Formula; Symmetry; Case; Theory; Density of states within about 0.4 eV of the Fermi level [states/eV per atom]
hexagonal Ni2InBi; P-6m2; neutral bismuth vacancy (site 1 of 2), 36 atoms per supercell; r2SCAN+SOC; 0.655
orthorhombic MoCo; Pmma; -; r²SCAN; 0.932
tetragonal CaAg5F8; I-4; -; N12; 0.487
La2Ir4GeSi3; P-4m2; -; GGA-PBEsol; 0.522